First-principles data

hexagonal Cu₂V (P6/mmm), (101̄0) slab, film 7.2 angstroms in thickness by r²SCAN → surface energy 2.56 J/m²